Computed values

LAK gives tetragonal YInO2S (space group P4mm, tetragonal) a volume of 18.2 Å³/atom.